Formula, System, Theory, Remark, Result
MoBr3 adsorbed on Mo(321), -, detailed balance with unit sticking on optB88-vdW//rev-vdW-DF2, "the same calculation in rev-vdW-DF2 missed its lab check on binding energies; some starts fell apart, so it may be short-lived", log10(kd/s⁻¹) for desorption at 200 °C -44.0; log10(kd/s⁻¹) for desorption at 300 °C -33.2; log10(kd/s⁻¹) for desorption at 400 °C -25.6
amorphous In-Ga-Zn oxide (In:Ga:Zn = 5:1:3), "Zn atom (bonded to 4 O at 1.92 to 1.99 Å), defect-free, quenched sample 1", r2SCAN with semicore states, such values missed their lab check; a learned potential made the glass, ⁶⁷Zn quadrupolar coupling constant C_Q -19.0 MHz